Computed values

According to r²SCAN, Al1 Co2 Hf2 in Cmmm, orthorhombic has a DOS at the Fermi level (SOC included) of 0.50 per eV per atom and a SOC-corrected cohesive energy of 5.32 eV per atom.

At the r²SCAN level, Ca1 Pt2 Sr1 in P-6m2, hexagonal shows a DOS at the Fermi level (SOC included) of 0.32 per eV per atom.

At the r²SCAN level, Ag1 Ca1 La1 Pt1 in Amm2, orthorhombic shows a DOS at the Fermi level (SOC included) of 0.65 per eV per atom.

At the r²SCAN level, Au2 Ir1 Ti2 in Cmmm, orthorhombic shows a DOS at the Fermi level (SOC included) of 0.72 per eV per atom.